Computed values

[optB86b-vdW on r²SCAN geometries] TiSi2 in Cmcm, Fe migration by the vacancy mechanism, on Ti's site, paired with a vacancy of Ti, axes a < c < b: magnetic moment of Fe at the transition state = 0 Bohr magnetons
[PBEsol on r²SCAN geometries] C1 N1 Ti2 in I41/amd, vacancy-mediated Fe diffusion, alloy with ordered site occupancy, diffusing atom at a Ti lattice site, forming a pair with a missing Ti atom: magnetic moment of Fe at the transition state = 1.26 Bohr magnetons
[optB86b-vdW on r²SCAN geometries] Si3 Ti5 in P63/mcm, vacancy-mediated Fe diffusion, on the Ti sublattice, in a pair with one Ti vacancy: magnetic moment of the iron atom in the minimum-energy configuration = 1.06 Bohr magnetons